## (101) surface of α-cristobalite SiO2 bearing 2.4 trimethylsiloxy and 2.4 OH groups per square nanometer, N atom (in a molecule with no bond to the surface; bonded to 2 C) of intact adsorbed 1,2,4-triazole, 0.61 nm⁻² coverage
PBEsol ΔSCF on r2SCAN+rVV10 geometries results
remark: its lab check passed, but had no case like this; one of several forms of this termination
N 1s core-level binding energy (CLBE, from the surface's pre-adsorption vacuum level, aligned to one measured peak): 404.09 eV

## bare w-ZnO(10-10), N atom (in H3N2; bonded to 2 H and N, and to Zn of the surface) of the adsorbed product of the step N2H4 → NHNH2* + H* (N2H4 dissociates at a bond to H), 0.75 nm⁻² coverage
PBEsol ΔSCF on r2SCAN+rVV10 geometries results
remark: the product may have lower forms
N 1s core-level binding energy (CLBE, from the surface's pre-adsorption vacuum level, aligned to one measured peak): 405.56 eV